Simulation summary

KIrSe2 (space group R-3m) / WC / calculated minimum direct band gap 0.996 eV
ZrSn3S5Se3 (space group R3m) / r2SCAN / cell volume per atom 25.1 A^3/atom